First-principles data

When AlN (P63mc) is measured, the band gap is 6.2 eV (2H, 300 K). HSE06@PBE predicts that wurtzite aluminium nitride has a calculated smallest direct gap of 5.321 eV.
PET-OMAD-S (machine-learned potential) predicts that Sc4InAl2N7 [Cm] has a G_Hill of 134.7 GPa and a Hill-averaged Young's modulus of 331.6 GPa.
r2SCAN meta-GGA predicts that cubic Al₄SbAs₃ [P4̄3m] has a B0 of 70 GPa.
DFT (PBE) predicts that monoclinic Mg₃CdO₄ [C2/m] has a lattice parameter a of 10.34 angstrom, a unit cell dimension b of 3.097 angstrom, a unit-cell edge length c of 5.420 angstrom, a mass per unit volume of 4.846 g/cm^3, an average nearest-neighbour interatomic distance of 2.133 angstrom and a cell angle beta (conventional cell) of 100.1 °.
MACE-MPA-0 (machine-learned potential) gives HfTiGe2Si2 [F222] (remark: without LO-TO splitting) a top zone-centre optical mode of 298 1/cm.
DFT (PBE) gives a (001) slab of SiO₂ (silicon(IV) oxide) (~7 Å thick, outermost O replaced by Se) an electron affinity χ of 4.05 eV.
PBEsol+D3 predicts that a two-dimensional structure of monoclinic BiSb₃Te₆ [Pm] (layer count 1) (remark: doubtful: it includes the strain energy of another functional's geometry) has an E_form of -0.05 eV/atom.
AM05 gives zirconium sulfocarbide MAX phase a density of states N(E) averaged over approximately EF ± 0.4 eV of 0.217 states/eV per atom.
As measured, ZnS (phase not stated) has an ionisation energy of 7.5 eV (photothreshold). PBE0@PBE gives a (101̄0) slab of wurtzite zinc monosulfide (10.0 Å slab) an IP of 7.22 eV.
DFT-LDA gives E-phase TiNiSi a density of states N(E) averaged over approximately EF ± 0.4 eV of 0.565 states/eV per atom.
r2SCAN meta-GGA predicts that monoclinic PbSnSeS [C2] has a maximum zone-centre vibrational frequency of the computational cell of 183.9 1/cm.
HSE06 hybrid DFT predicts that tetragonal lead(II) titanate has a calculated energy gap of 3.26 eV.
r2SCAN meta-GGA gives CsCd4P3 [R-3m] a lattice parameter a of 4.384 angstrom, a unit-cell edge length c of 37.95 angstrom, a mass per unit volume of 5.327 g/cm^3, an average nearest-neighbour interatomic distance of 2.734 angstrom and a min. internuclear distance of 2.574 angstrom.
HSE06@PBE predicts that a (112̄0) slab of trigonal LaYO₃ (lanthanum yttriate) [P3m1] (7.6 Å slab) has a calculated energy gap of 4.28 eV.
DFT (PBEsol) predicts that a (100) slab of o-hafnium(IV) oxide [Pca2₁] (5.2 Å slab) (remark: doubtful: the cells may differ in a second way, such as a distortion that only some of them made, so their differences needn't come from the stated change) has a surface energy γ of 1.43 J/m^2.
DFT (PBE) gives a (101̄0) slab of hexagonal RhB (rhodium monoboride) [P6₃/mmc] (8.7 Å slab) (remark: doubtful: it includes the strain energy of another functional's geometry) a surface energy γ of 2.36 J/m^2.
DFT (PBEsol) predicts that a (111) slab of vacancy-ordered double perovskite rubidium hexachlorotitanate(IV) (5.7 Å slab) has a calculated energy gap of 2.30 eV.
DFT (PBEsol) gives the (010) surface of CoNiB2 [Amm2] (4.3 Å film) an E_vac − EF of 4.93 eV.
DFT (PBE) predicts that rhombohedral ScGa₂AlO₆ [R3] has an E_form of -2.49 eV/atom.
DFT (PBEsol) gives the point defect V_{Ga}⁰ in rhombohedral GaAlO₃ [R32] (40-site supercell, all Δμ = 0 relative to the elemental phases) (remark: doubtful: it includes the strain energy of another functional's geometry) a formation energy E_f of 9.17 eV.
PET-OMAD-S (machine-learned potential) predicts that tetragonal LiSc [P4/mmm] has an atomic volume of 21.0 A^3/atom.
PET-MAD-S 1.6 (machine-learned potential) predicts that a (100) slab of orthorhombic TiTaS₂ [Imm2] (4.9 Å slab) has a surface energy γ of 1.35 J/m^2.
PET-OMAD-S (machine-learned potential) predicts that tetragonal Ti₂HfCN₂ [I4/mmm] has an atomic volume of 10.4 A^3/atom.
DFT (PBE) predicts that a (100) slab of tetragonal WGeSi [I4mm] (9.9 Å slab) has a surface energy γ of 2.23 J/m^2.